Within rev-vdW-DF2, the surface reaction NbI2* + H* → NbI* + HI* on the Si-terminated NbSi2(10-12) surface (remark: the surface itself rearranges; a lower path, on which other bonds change too, may exist) is found to have a transition-state Nb–I bond length for the bond being broken of 4.35 Å, a dTS(I-H), forming bond of 1.66 Å, a ν‡ (magnitude of the imaginary frequency, fixed slab) of 21 cm-1, a q_Bader(ads) at the TS of 0.23 e and a ΔZPE‡ (forward) of -0.05 eV.